{"formula": "rhombohedral GeSi₄C₅", "sg": "R3m, no. 160", "case": "at a pressure of 5 GPa", "xc": "GFN1-xTB (tight binding)", "density of states within about 0.2 eV of the Fermi level [states/eV per atom]": 0.150}
{"formula": "orthorhombic AgZn₂GaS₄", "sg": "Pmn2₁, no. 31", "xc": "SevenNet-l3i5 (machine-learned potential)", "volume [Å³/atom]": 21.2}
{"formula": "monoclinic Si₂GeO₆", "sg": "C2, no. 5", "xc": "rev-vdW-DF2", "electron effective mass [m_e]": 0.52}
{"formula": "monoclinic TiSe₂O₆", "sg": "P2₁/c, no. 14", "case": "under biaxial strain of +1.6% in the (001) plane", "xc": "MACE-MPA-0 (machine-learned potential)", "energy relative to the unstrained cell [meV/atom]": 1.591, "mean in-plane stress, positive in tension [GPa]": 1.028}
{"formula": "orthorhombic ZrTiGe₂", "sg": "Pmmn, no. 59", "xc": "DFT-PBEsol", "density of states within about 0.2 eV of the Fermi level [states/eV per atom]": 0.402}
{"formula": "trigonal GeTaCSn", "sg": "P3m1, no. 156", "xc": "DFT-PBE", "remark": "doubtful", "density of states within about 0.4 eV of the Fermi level [states/eV per atom]": 0.485}
{"formula": "hexagonal hafnium nitride", "sg": "P6₃/mmc, no. 194", "xc": "DFT-PBEsol", "remark": "doubtful", "mean Fermi velocity [10⁵ m/s]": 5.011}
{"formula": "monoclinic Zr₆TiGeO₁₆", "sg": "C2, no. 5", "xc": "rigid-ion Morse (force field)", "shear modulus (Hill average) [GPa]": 111.1, "Young's modulus (Hill average) [GPa]": 286.2, "Poisson's ratio (Hill average)": 0.288, "longitudinal speed of sound in a polycrystal [km/s]": 8.146, "transverse speed of sound in a polycrystal [km/s]": 4.447, "elastic Debye temperature [K]": 656.6}